First-principles data

tin oxide SnO2, thin (110)-oriented layer, thickness ≈ 7 Å, Hf substituted for the outermost Sn; LDA; CBM depth below vacuum: 4.57 eV
ordered Ta0.5Nb0.5P (Pc, monoclinic); MACE-MPA-0 (machine-learned potential); bulk modulus B0: 214 GPa
cobalt copper silicide CoCuSi4 (R-3m, rhombohedral); MACE-MPA-0 (machine-learned potential); frequency of the lowest Γ-point optical mode (negative values denote imaginary frequencies): 52.24 cm⁻¹
ordered Sn1.5Ge0.5C(11-20) surface (P3m1, trigonal), film thickness 3.8 Å; PBE; ionisation energy: 4.75 eV
gallium arsenide GaAs, tin substituting for arsenic (Sn(As)), 1 out of 16; PBE; cell length a: 5.798 angstrom; mean dopant-site bond length (CN = 4): 2.600 angstrom; relative change in mean atomic volume: 1.562 %
In3GaAs2Sb2(010) surface (Cm, monoclinic), film thickness 8.8 Å; optB88-vdW (remark: doubtful: it includes the strain energy of another functional's geometry); surface energy per unit area: 0.53 J/m2
platinum bismuth antimonide PtBiSb (R3, rhombohedral), indium substituting for bismuth (In(Bi)) (site 1 of 2), doped with 12.5% indium; r2SCAN; cell length a: 9.361 angstrom; lattice parameter c: 11.51 angstrom; mean dopant-site bond length (CN = 4): 2.818 angstrom; relative change in mean atomic volume: -0.484 %
1T-PtSSe; PBE+D3(BJ); E_f: -0.41 eV per atom
hafnium tin carbide Hf5SnC6 (P-62m, hexagonal); PBE; E_f: -0.39 eV per atom
MgZn3O4 (Pm-3m); SevenNet-l3i5+D3(BJ) (machine-learned potential); mixing energy relative to MgO and ZnO in the Fm-3m structure: 0.725 meV/atom
palladium nickel silicide PdNiSi2 (Pmc2_1, orthorhombic), (010) surface plane, film thickness 17.5 Å; PBEsol; ⟨dNN⟩: 2.325 angstrom; distance between the top and bottom atomic planes of the slab: 16.34 angstrom; closest atom–atom distance: 2.287 angstrom
HfZrSi2O8 (I-4m2, tetragonal), neutral vacant silicon site (Va(Si)) (site 2 of 2), 36-atom supercell, elemental reference states; MACE-MPA-0+D3(BJ) (machine-learned potential); energy of formation: 14.76 eV
Ru9Hg3BC2 (P-3m1, trigonal); AM05; net magnetic moment μ: 0.00 μ_B/atom
H4MnO2BrCl (Cm, monoclinic); TPSS (remark: doubtful); me*: 2.55 mₑ
Sc2O3 (R-3c), (0001) surface, 7.1 Å film; revPBE (remark: doubtful: it includes the strain energy of another functional's geometry); surface energy per unit area: 1.23 J/m2
ordered Mg0.4Zn0.6O (Imm2, orthorhombic); MACE-MPA-0 (machine-learned potential); modulus of rigidity (Hill average): 43.33 GPa; Hill-averaged Young's modulus: 116.3 GPa; Poisson's ratio (Voigt–Reuss–Hill average): 0.342
gallium aluminum arsenide GaAl5As6 (Pmm2, orthorhombic); PBE; volume per atom: 23.6 Å³ per atom
ZrNbC2 (R-3m), neutral C vacancy, 28-atom cell; PBE; mean density of states in a window of roughly ±0.4 eV centred on EF: 0.291 states/eV per atom
cobalt gold silicide CoAuSi2 (Pmn2_1, orthorhombic), (010) surface plane, film thickness 11.0 Å; PBEsol; E_vac − EF: 4.86 eV
NiAs2O4 (P4_2/mbc, tetragonal), neutral vacant oxygen site (Va(O)) (next to 2 As and 1 Ni), supercell size: 28 atoms; WC; total spin moment per cell: 8 μB; largest single-site spin moment (m_max): 1.576 μB
orthorhombic tridymite (SiO2) (C222_1, orthorhombic); PBE; calculated energy gap: 5.53 eV; vs measured: SiO2 (phase not stated): band gap = 9.0 eV (300 K)
PbSi3C3Sn (R3m), sheet, 1 layer; rev-vdW-DF2; mean density of states in a window of roughly ±0.2 eV centred on EF: 0.233 states/eV per atom
ordered Sn0.5Ge0.5Se2, two-dimensional (2D) nanosheet; HSE06; CBM depth below vacuum: 5.37 eV
InBAlAs3(100) surface (Imm2, orthorhombic), film thickness 3.8 Å; PBEsol; ⟨dNN⟩: 2.256 angstrom; distance between the top and bottom atomic planes of the slab: 3.685 angstrom; closest atom–atom distance: 2.011 angstrom
ruthenium palladium nickel germanide RuPd2NiGe2 (P-4m2, tetragonal); LDA; mean density of states in a window of roughly ±0.4 eV centred on EF: 0.716 states/eV per atom
ordered AlAs0.5P0.5 (P-4m2, tetragonal); PET-MAD-S 1.6 (machine-learned potential); volume per atom: 21.7 Å³ per atom
hexagonal TiB2, neutral oxygen in an interstitial position (O(i)), supercell size: 24 atoms; LDA; mean density of states in a window of roughly ±0.4 eV centred on EF: 0.189 states/eV per atom
ordered AlAs0.5Sb0.5(100) surface (P-4m2, tetragonal), film thickness 19.1 Å; PBE; ⟨dNN⟩: 2.558 angstrom; distance between the top and bottom atomic planes of the slab: 17.75 angstrom; closest atom–atom distance: 2.445 angstrom
ordered RuCl0.5Br2.5 (Amm2, orthorhombic), sulfur substituting for bromine (S(Br)) (site 3 of 3), doped with 20% sulfur; PBE+D3(BJ); cell length a: 5.816 angstrom; lattice parameter b: 10.96 angstrom; lattice parameter c: 6.215 angstrom; mean dopant-site bond length (CN = 2): 2.204 angstrom; relative change in mean atomic volume: -2.492 %
titanium iridium oxide TiIrO4 (Cmmm, orthorhombic); LDA; cell length a: 6.352 angstrom; lattice parameter b: 6.383 angstrom; lattice parameter c: 3.037 angstrom
MnCoGe2 (P6/mmm); PBEsol; mean density of states in a window of roughly ±0.4 eV centred on EF: 0.681 states/eV per atom; spin polarization ratio near the Fermi energy: 13.32 %; largest single-site spin moment (m_max): 1.706 μB
aluminum tantalum oxide AlTaO4 (C2/m, monoclinic), (001) surface plane, film thickness 18.6 Å; TPSS (remark: doubtful: it includes the strain energy of another functional's geometry); surface energy per unit area: 0.84 J/m2